First-principles data

With vdW-DF-cx, we obtain for trigonal MnCr₂CoGe₂ in P3m1 (remark: not the ground state) a net spin moment of 0.70 μ_B/atom. Calculations on cubic Bi₃GaBr₃ in Pm-3m with PET-OMat-S (machine-learned potential) (remark: without LO-TO splitting) yield a highest-frequency Γ mode without LO–TO splitting of 103 cm^-1. Calculations on rhombohedral PtNiSe₂ in R3m (with the lattice vectors of PtNiTe₂) with LDA yield a density of states within about 0.2 eV of the Fermi energy of 0.639 states/eV per atom and an avg. Fermi velocity vF of 4.207 10⁵ m/s. Calculations on orthorhombic ordered GeS₀.₅Se₀.₅ in Pmn2₁ (+0.8% isotropic strain within the (010) plane) with rev-vdW-DF2 yield a cell parameter a of 3.819 Å, a b-axis length of 10.78 Å, a lattice parameter c of 4.388 Å, a crystal density of 4.713 g/cm³, a mean distance to the closest neighbouring atom of 2.517 Å and a distance from sulfur to the closest atom in its first coordination shell of 2.443 Å. Calculations on trigonal PdNiSi in P3m1 with LDA (VWN) yield a density of states within about 0.2 eV of the Fermi energy of 0.490 states/eV per atom. With GLLB-SC, we obtain for Cs2AgAlF6 in Fm-3m (remark: doubtful) a harmonic mean of the directional hole effective masses of 6.122 m₀. Calculations on a freestanding sheet of LaI₂ (ε_biax = +0.8% in plane) with PBE+D3 yield an electron work function of 3.83 eV. Calculations on orthorhombic WTiO₄ in Cmmm (+2% isotropic strain within the (010) plane) with r²SCAN yield a density of states within about 0.2 eV of the Fermi energy of 0.683 states/eV per atom. Calculations on rhombohedral AgNO₃ in R-3c with GGA-PBE yield a lowest zone-centre optic mode frequency (negative when imaginary) of 34.47 cm^-1, a one-third of the trace of the high-frequency dielectric tensor of 3.620 and a n_avg (long-wavelength limit, mean over directions) of 1.903. Measurements on AgNO3 (Pbca) find a refractive index of 1.744 (293 K). With r²SCAN, we obtain for orthorhombic Rh₃FeO₆ in Cmmm a largest local magnetic moment (spin contribution) of 3.930 Bohr magnetons. Calculations on cubic perovskite SrHfO₃ with MACE-MPA-0 (machine-learned potential) yield a G_Hill of 98.94 GPa, a Hill-averaged Young's modulus of 247.1 GPa, an elastic modulus C11 of 333.0 GPa, an elastic modulus C12 of 79.19 GPa, an elastic modulus C44 of 83.69 GPa and a ν_VRH of 0.249. Measurements on SrHfO3 (orthorhombic perovskite, Pnma) find a shear modulus of 87.9 GPa (ceramic, 298 K, 91% dense, ultrasonic pulse-echo). Measurements on SrHfO3 (perovskite, Pnma) find a Young's modulus of 194 GPa. With GGA-PBEsol, we obtain for monoclinic ordered In₀.₅GaAl₀.₅O₃ in Cm (+1.5% isotropic strain within the (010) plane) an elastic strain energy of 4.610 meV per atom and a mean biaxial stress (tension positive) of 4.720 GPa. With LDA, we obtain for trigonal B₂NP in P3m1 (+2% isotropic strain within the (11-20) plane) an elastic strain energy of 12.54 meV per atom and a mean biaxial stress (tension positive) of 11.28 GPa. With PBE+D3(BJ), we obtain for monoclinic AlCl₃ in C2/m (+1.2% isotropic strain within the (001) plane) a lowest zone-centre optic mode frequency (negative when imaginary) of 110.3 cm^-1, a one-third of the trace of the high-frequency dielectric tensor of 3.065 and a n_avg (long-wavelength limit, mean over directions) of 1.751. Experimentally, unstrained AlCl3 (C2/m) has a refractive index of 1.56 (at 589 nm). Calculations on tetragonal YGe₂NbO₈ in I-4 (-2% strain applied along the [100] axis) with SevenNet-l3i5 (machine-learned potential) yield an elastic strain energy of 3.080 meV per atom and a tension-positive uniaxial stress of -4.377 GPa. Calculations on trigonal InAl₃N₃As in P3m1 (+1% isotropic strain within the (0001) plane) with GGA-PBEsol yield a mean atomic volume of 14.4 Å³ per atom. With rVV10, we obtain for orthorhombic SnZnSSe in Pmc2₁ a density of states within about 0.4 eV of the Fermi energy of 0.055 states/eV per atom and a maximum zone-centre phonon frequency ω_max of the modelled cell of 301.3 cm^-1. With PET-OMat-S (machine-learned potential), we obtain for YInAlN3 in P4mm (remark: without LO-TO splitting) a highest-frequency Γ mode without LO–TO splitting of 767 cm^-1. With GGA-PBEsol, we obtain for A15 V₃Ga (under 16 GPa pressure) a lowest zone-centre optic mode frequency (negative when imaginary) of 116.2 cm^-1. Calculations on trigonal InGa₂Al₃N₆ in P3m1 (-2.4% isotropic strain within the (10-10) plane) with GGA-PBE yield a lowest zone-centre optic mode frequency (negative when imaginary) of 64.84 cm^-1, a one-third of the trace of the high-frequency dielectric tensor of 5.462 and a n_avg (long-wavelength limit, mean over directions) of 2.337. Calculations on tetragonal ZrAl₃ (under 15 GPa pressure) with GGA-PBEsol yield a density of states within about 0.2 eV of the Fermi energy of 0.251 states/eV per atom. With PBE0@PBE, we obtain for a freestanding sheet of Nb₄SiSe₄ (remark: doubtful: the step to a band edge, which was taken from another method's bands, may not hold here) an ionisation energy of 5.63 eV. With r2SCAN+SOC, we obtain for trigonal ordered Hf₀.₅Zr₀.₅Mo₂N₃ in P312 a density of states within about 0.4 eV of the Fermi energy of 0.299 states/eV per atom. With GGA-PBEsol, we obtain for hexagonal YC₂ in P6/mmm a crystal density of 6.481 g/cm³, a mean distance to the closest neighbouring atom of 1.986 Å, a cell parameter a of 2.920 Å, a lattice parameter c of 3.918 Å and a ⟨dNN⟩ (C site, 3-fold coordination) of 1.686 Å. As measured, YC2 (CaC2 type, I4/mmm) has a density of 4.528 g/cm³.